Formula	Space group	System	Theory	Remark	Result
amorphous HfO₂ surface with an OH density of 6.7 nm⁻²	-	tricarbonyl(trimethylenemethane)ruthenium adsorbed on a full inhibitor layer of ethanol (bound by EtOH + OH* → C2H5O* + H2O; 5.9 per nm²), less one molecule per cell,, 1.19 nm² cell	transition-state theory on ωB97M-V//r²SCAN+rVV10	not checked against measurements; one patch of a glass that a learned potential made; with estimated vibrations	Arrhenius activation energy for molecular desorption (250 °C) 0.64 eV; log10 k_des (k_des in s⁻¹) for desorption of the intact molecule at 150 °C 9.9; log10 k_des (k_des in s⁻¹) for desorption of the intact molecule at 250 °C 11.4; log10 k_des (k_des in s⁻¹) for desorption of the intact molecule at 350 °C 12.4
GaN:Sn (P63mc, [Sn] = 2.7×10²¹ cm⁻³, 6.25% of Ga sites)	-	periodic array of neutral dopants, at the undoped r2SCAN lattice, no spin-orbit coupling	r2SCAN	not checked against measurements	free electrons per dopant 1
Nb adatom on a free-standing 1H-NbS₂ monolayer with a V_S2 column vacancy (top and bottom S of the same column missing)	-	-	rev-vdW-DF2	the same calculation in r2SCAN+rVV10 missed its lab check; a lower state that displaces an atom of the sheet isn't counted	E_ads at the most favorable site, referenced to the isolated atom, positive for binding 7.02 eV; energy change on moving one Nb atom from the bulk to its most stable site 0.32 eV; energy relative to an adatom on the pristine sheet at its deepest site 0.40 eV
low-density amorphous structure of InGaZnO₄ at 5.53 grams per cubic centimetre	-	In atom (bonded to 6 O; 3.57 Å from the defect) at an O vacancy holding two H (charge 0; as two H on metals; the missing O was bonded to 3 In and 1 Ga; nearest metals Ga at 1.9 Å, In at 2.3 Å, In at 2.4 Å, In at 2.8 Å and In at 3.6 Å)	r2SCAN	such values missed their lab check, which had only other elements; a learned potential made the glass; includes a lasting rearrangement of the glass	indium-115 quadrupolar coupling C_Q 98 MHz; EFG asymmetry parameter η 0.79
splitting of adsorbed CO into adsorbed carbon and oxygen atoms on the (0001) surface of ruthenium already carrying 11.8 oxygen atoms per square nanometer	-	1.02 nm² cell	optB88-vdW//rev-vdW-DF2	the same calculation in rev-vdW-DF2 missed its lab check on clean surfaces' barriers	forward activation barrier from the adsorbed reactant 4.02 eV; reverse reaction barrier with respect to separately adsorbed products 1.68 eV; transition-state energy referenced to the vapor-phase reactant 2.40 eV; ΔETS relative to the clean surface (gas-phase reference for both) 2.26 eV
amorphous indium gallium zinc oxide with an atomic ratio of In:Ga:Zn = 10:1:1	-	O atom (bonded to 3 In and 1 Ga at 2.01 to 2.20 Å), defect-free, quenched sample 3	LAK on r²SCAN geometries	such values missed their lab check; a learned potential made the glass	¹⁷O C_Q -1.77 MHz
Zn_Al point defect close to the interface of amorphous Al₂O₃ on amorphous InGaZn₄O₇	-	0.9 Å into the amorphous Al2O3 from interface 1, at a site bonded to 4 O	r2SCAN	one site in one model; shallow levels aren't counted	energetically favored charge state with the Fermi level at the top of the valence band of amorphous InGaZn₄O₇ 0.00 e; stable charge state at the CBM of amorphous InGaZn₄O₇ -1 e
SiO₂ glass	-	reaction Si-O + HCl → Si-Cl + H-O of one molecule with one Si-O bond, at one 1.62 Å bond picked as typical, with the attacked Si bonded to 4 O, and the leaving O to 2 Si at an angle of 142° to the bond, in the product	r²SCAN+rVV10	a learned potential made the glass	Bader atomic charge Q of the attacked silicon centre 3.17 e; Bader charge on the leaving O atom -1.48 e; QTAIM charge of the molecule's Cl atom -0.74 e; Bader charge of the transferred hydrogen 0.66 e
Ir(111) with a quarter monolayer of O adsorbed at fcc hollows in a (2×2) pattern	-	N atom (bonded to 2 C and Ti; one of 2 alike) of intact adsorbed Ti(NMe2)4, coverage 0.98 per nm²	r²SCAN+rVV10	partly dissociated, with a bond stretched by over 18%	nitrogen–carbon bond length 1.45 angstrom; nitrogen–titanium bond length 1.93 angstrom; height above the topmost non-hydrogen atom of the adsorbate-free surface 2.6 angstrom
reaction of the HF₂⁻ anion with GeCl(OH)₂–OGeH₃ (model compound for GeO₂) that cleaves the Ge–O linkage in water	-	3 further explicit waters, etchant at 1 mol/L, associative path	LC-ωPBE-D3(BJ)/SMD//B3LYP-D4	this method missed its lab check	Gibbs free energy of association of the separated reactants into the reactant complex at 25 °C 13.7 kJ/mol; ΔG‡(TS1) vs. separated reactants (Ge–F formation, 25 °C) 32.3 kJ/mol; relative Gibbs energy of intermediate 1 (adduct, 25 °C, separated reactants = 0) 7.6 kJ/mol; Gibbs free energy of the second transition state (H transfer) relative to the separated reactants at 25 °C 27.5 kJ/mol; ΔG(separated reactants → adduct Int2) at 25 °C 23.0 kJ/mol; Gibbs free energy change from the isolated reactants to transition state 3 (germanium–oxygen bond scission) at 25 °C 33.8 kJ/mol
thermal ALD process for MoSi₂ with MoCl₅ as the first precursor and SiH₃Cl as the second reactant on Si-terminated tetragonal MoSi₂(112)	-	doses: 10 Pa for 2 s then 100 Pa for 10 s, with 5 s purges	a mean-field microkinetic model on RPBE//rev-vdW-DF2 (worse than guessing on published processes)	this model missed its lab check; some by-products' volatility is assumed; saturation is unsure, as dense layers rebuild the surface; no growth of MoSi2, with solid MoCl2 favoured; that may be false, as this functional puts deposition too far uphill	net number of Mo atoms deposited per unit area per cycle at 100 °C -0.011 atoms/nm²; net number of Si atoms deposited per unit area per cycle at 100 °C -0.023 atoms/nm²
Ta2Si	I4/mcm	off-center N on Si's site	LAK + defect scattering theory	not checked against measurements; spin-orbit coupling would change it	isotropic average of the dilute-limit defect resistivity per at.% 34.5 μΩ cm per at.%
organosilicate glass (SiCOH) with CH2 as a quarter of its bridges (modelled as Si32C16O48H32)	-	one H2 molecule, at one cell's lowest site, centred 2.77 Å from the nearest atom of the undisturbed glass, closest contact H to H 2.72 Å	rev-vdW-DF2 on r²SCAN+rVV10 geometries	not checked against measurements; the glass is a bond-switching model	solution energy (relative to the free gas, negative if bound) -0.14 eV
SiGe (F-43m) at a substitutional Al doping level of 8.7×10²⁰ cm⁻³ (Si-site dopant fraction x = 3.7%)	-	ordered alloy, periodic array of neutral dopants, at the undoped r2SCAN lattice	r2SCAN	not checked against measurements	change in the hole Fermi energy due to spin-orbit coupling (measured down from the valence band edge, rigid-band undoped host, same hole count) 0.055 eV
reaction of the HF₂⁻ anion with In(OH)₂(H₂O)–AsH₂ (model compound for InAs) that cleaves the In–As linkage in water	-	3 further explicit waters, etchant at 1 mol/L, a path on which the metal first binds the new group	ωB97M-V/SMD//B3LYP-D4	this method missed its lab check; includes the metal's uptake of water; the metal may hold too few waters	electronic complexation energy (reactant complex minus separated reactants) -97.7 kJ/mol; electronic energy of the In–F bond-forming first transition state with respect to the separated reactants -84.1 kJ/mol; electronic energy of the 1st intermediate (target bond intact, non-water ligand added to the metal) minus the sum of the electronic energies of the isolated reactants -93.0 kJ/mol; ΔE(TS2, H transfer) relative to separated reactants -9.7 kJ/mol; electronic energy of IM2 (uncleaved, with a new non-water group attached to the metal) relative to the sum of the isolated reactant energies -50.1 kJ/mol; electronic energy of TS3 (In–F bond formation) relative to separated reactants -21.3 kJ/mol
p(2×2) asymmetric-dimer structure of clean Si(100)	-	SiH4 adsorbed, 1.18 nm² cell	HSE06-D3(BJ)//r²SCAN+rVV10	not checked against measurements	E_ads of the molecule (negative = bound) -0.57 eV
SiMe3(OMe) adsorbed on bare W(110)	-	coverage 0.88 per nm², intact	r²SCAN+rVV10	-	shortest adsorbate–surface O–W distance 2.30 angstrom; largest adsorption-induced change in Si-O bond length 0.066 angstrom; largest adsorption-induced change in C-O bond length 0.027 angstrom; largest adsorption-induced change in C-H bond length 0.016 angstrom
gaseous Mo(EtCp)(CO)2	-	name: dicarbonyl(ethylcyclopentadienyl)molybdenum	ωB97M-V//ωB97X-D3(BJ)	not checked against measurements	vertical electron affinity (VEA) 1.26 eV; adiabatic electron affinity EA_ad 1.45 eV; anion VDE 1.83 eV
bare GaN(10-10)	-	etch step CF4(g) → CF3 (on 1 Ga and 1 N) + F (on 1 Ga) (CF4 breaking its C-F bond), 0.99 nm² cell	transition-state theory on HSE06-D3(BJ)//r²SCAN+rVV10	not checked against measurements	log10 reaction rate (s⁻¹ per free site, from gas, 1 Torr, 25 °C) -28.9; log10 reaction rate (s⁻¹ per free site, from gas, 1 Torr, 250 °C) -15.4; log10 reaction rate (s⁻¹ per free site, from gas, 1 Torr, 600 °C) -8.0; log10 of the rate constant in s⁻¹ for reaction from the adsorbed state at 25 °C -22.1; log10 of the rate constant in s⁻¹ for reaction from the adsorbed state at 250 °C -7.4
Mo_Se–V_Se complex with the vacancy across the layer in free-standing monolayer 2H-MoSe₂	-	-	r²SCAN+rVV10	-	stable charge state at midgap Fermi level 0.00 e
c-BN	-	(Vac_B + Si_B) complex, charge -1, Cs symmetry, atom: the defect's Si, with 4 N as neighbours	r2SCAN	a nearby empty level may soften the modes too much	on-site IFC along the stiffest principal axis (rest of the lattice fixed) 60.4 eV/Å²; second-largest eigenvalue of the single-atom Hessian (all other atoms frozen) 47.0 eV/Å²; self-force constant along the softest principal axis with the rest of the lattice frozen 36.6 eV/Å²
Ag cluster of 4 atoms on the hydroxylated α-Al₂O₃(0001) surface, with 15.3 bridging OH per nm²	-	unreacted with the surface	HSE06+D3(BJ)//r²SCAN+rVV10	the same calculation in r2SCAN+rVV10 missed its lab check; the flat form isn't level	energy of the heaped or upright form less the flat-lying form -0.07 eV
gaseous In(CF3)	-	name: (trifluoromethyl)indium	ωB97M-V without VV10//ωB97X-D3(BJ)	not checked against measurements	mean electronic polarisability at zero frequency 9.02 Å³
amorphous In-Ga-Zn oxide (In:Ga:Zn = 3:1:2)	-	O atom (bonded to 3 In and 1 Zn at 1.98 to 2.23 Å), defect-free, quenched sample 2	r²SCAN with semicore states	such values missed their lab check; a learned potential made the glass	¹⁷O C_Q 1.33 MHz
cleavage of the ReOCl–O bond in gas-phase ReO₂Cl	-	-	ωB97M-V//ωB97X-D3(BJ)	not checked against measurements	dissociation energy at 0 K 6.59 eV
bimolecular gas-phase abstraction step OH + Al(CH₃)₃ → H₂O + Al(CH₂)(CH₃)₂	-	-	PBE0-D3(BJ)//ωB97X-D3(BJ)	-	H(products) − H(reactants) at 298 K -78.9 kJ/mol
amorphous indium-zinc oxide (2:1 In:Zn)	-	In atom (bonded to 6 O at 2.10 to 2.30 Å), defect-free, quenched sample 2	r²SCAN with semicore states	such values missed their lab check, which had only other elements; a learned potential made the glass	indium-115 quadrupolar coupling C_Q -189 MHz
gas-phase dissociative electron attachment e⁻ + HfH(vinyl)3 → Hf(vinyl)3⁻ + H	-	-	r²SCAN-D4//ωB97X-D3(BJ)	not checked against measurements	thermodynamic threshold (T = 0 K) 2.85 eV
Ti2Cd	I4/mmm	r2SCAN structure	r²SCAN with spin–orbit coupling + Boltzmann transport with a constant mean free path	not checked against measurements	transverse ordinary magnetoresistance Δρ/ρ0 (three-axis mean, B × mean free path = 100 T·nm) 1.4 %; transverse ordinary magnetoresistance Δρ/ρ0 (three-axis mean, B × mean free path = 1000 T·nm) 51 %; orbital Δρ/ρ (B ∥ I, three-axis average, Bℓ = 100 T nm) 0.52 %; orbital Δρ/ρ (B ∥ I, three-axis average, Bℓ = 1000 T nm) 17 %
C	Fd3̄m, cubic	Rh_C	r2SCAN	the spin is unsure	number of unpaired spins in charge state +1 0.0; number of unpaired spins in charge state 0 1; number of unpaired spins in charge state -1 0.0; Rh local moment for q = 0 (PAW sphere) 0.38 Bohr magnetons
Al₃Pd₂La	P6/mmm, hexagonal	r2SCAN structure	HSE06	-	average Fermi velocity 8.37 ×10⁵ m/s
Si–O bond cleavage in Si(OH)₃-OAs(OH)₂ (a cluster model of As-doped oxide) by aqueous H₃PO₄	-	3 further explicit waters, etchant at 1 mol/L, associative path	ωB97M-V/SMD//B3LYP-D4	this method missed its lab check	gas-phase electronic term ΔE‡_gas of the Gibbs energy of activation at 25 °C -128.5 kJ/mol; solvation contribution to the Gibbs free energy of activation (implicit solvent, 25 °C) 116.6 kJ/mol; zero-point vibrational energy (ZPVE) contribution to the Gibbs energy of activation at 25 °C 12.4 kJ/mol; finite-temperature enthalpy correction to the Gibbs free energy barrier (without ZPVE) at 25 °C -4.7 kJ/mol; activation entropy term −TΔS‡ at 25 °C 67.9 kJ/mol